Computed values

formula & symmetry & method & remark & ΔH_mix relative to Ba₃SnO (Pm-3m) and Sr₃SnO (Pm-3m) [meV per atom] \\
\hline
tetragonal BaSr₂SnO & P4/mmm, no. 123 & r²SCAN+D3(BJ) & doubtful: it includes the strain energy of another functional's geometry & 29.81 \\